compound  symmetry  case  theory  remark  result
sinoite (disilicon dinitride oxide)  -  F substitutional on O, using elemental reference phases for the atomic chemical potentials  HSE06  not checked against measurements  formation energy with the Fermi level at midgap 1.85 eV; most stable charge state with the Fermi level at midgap 1 e; charge-state +1 formation energy (E_F at the VB maximum) -1.45 eV; charge-state -1 formation energy (E_F at the VB maximum) 6.31 eV
α-Al2O3(0001) (hydroxylated, 15.3 μ-OH/nm²)  -  ordered monolayer of the aminosilane C14H16F17NSi (O-H* + R-SiMe2(NMe2) → O-SiMe2R* + HNMe2, R = 1H,1H,2H,2H-perfluorodecyl), surface density 2.04 molecules per nm², 2 in each cell  rev-vdW-DF2  this kind of calculation missed its lab check  monolayer height, measured from the uncoated surface's highest atom to the molecules' highest atom with H omitted 10.9 Å
the reaction Ti(NH)Br* → Ti(HBr)N* on N/Ti-terminated TiN(100)  -  -  harmonic transition-state theory on rev-vdW-DF2  this method missed its lab check on barriers  lg(k_fwd/s⁻¹) at 200 °C -18.3; lg(k_fwd/s⁻¹) at 300 °C -12.8; lg(k_fwd/s⁻¹) at 400 °C -8.9; base-10 logarithm of the reverse reaction rate constant in s⁻¹ at 300 °C 12.2
near-interface Si dangling bond with two O and one Si back-bonds at SiO2 on Si(001) (model 2)  -  0.9 Å into the amorphous SiO2 from interface 1, total charge 0, reaction: Si-H + HF → Si-F + H2  r²SCAN  one path at one site in one model; not checked against measurements  E_a,rev 2.60 eV
AlHBr2 adsorbed on the Mo (110) facet  -  -  r2SCAN+rVV10//rev-vdW-DF2  the same calculation in rev-vdW-DF2 missed its lab check on binding energies; some starts fell apart, so it may be short-lived  G_ads (harmonic), 10 Pa, 200 °C -1.93 eV; G_ads (harmonic), 10 Pa, 300 °C -1.67 eV; G_ads (harmonic), 10 Pa, 400 °C -1.41 eV
Cu4NaSb2  #166  crystal structure from r2SCAN  PBEsol + Boltzmann transport with a constant mean free path  the same calculation in r2SCAN missed its lab check; the mean Hall coefficient's sign depends on the scattering that is assumed; so anisotropic that a polycrystal's value can lie far from the mean; numerically unsure, as it hardly conducts in one direction  ordinary R_H at 295 K (H ∥ a, low-field limit, negative if electron-like) 16.5 ×10⁻¹⁰ m³/C; low-field ordinary Hall coefficient R_H at 295 K for B ∥ c 3.98 ×10⁻¹⁰ m³/C; directional mean of the ordinary Hall coefficient for ω_cτ ≪ 1 at 295 K (R_H < 0 for electrons) 12.3 ×10⁻¹⁰ m³/C
antiparallel bilayer of SnS2 on GaS midway between AbbA BaC and AbbA CbA stacking  -  stacking listed bottom to top, anions in uppercase, layers strained to a common in-plane lattice constant  HSE06-D3(BJ) on r2SCAN+rVV10 geometries  not checked against measurements; sensitive to the layer spacing, which this method didn't relax  energy with respect to the AbbA BaC stacking configuration 18.98 meV per unit cell
Ta(NH2)I3_ads → Ta(HI)(NH)I2_ads on TaN(10-11) (ε phase, N surface termination)  -  -  r2SCAN+rVV10//rev-vdW-DF2  the same calculation in rev-vdW-DF2 missed its lab check; the barrier may be far too high, as the path may not begin at the reactant's lowest pose; only an estimate, as no saddle converged  E_TS − E_IS, with the adsorbed reactant as initial state 1.92 eV